First-principles data

We ran PET-OMat-S (machine-learned potential) on cubic CsPbBr$_{3}$ (+1.5% isotropic strain within the (111) plane) and found that its energy relative to the unstrained cell is 1.104 meV/atom and its mean in-plane stress, positive in tension is 0.273 GPa.

We ran PBEsol on CoZnO2 (P3m1) (P3m1 order with 33% unlike pairs) and found that its volume is 11.5 Å³/atom.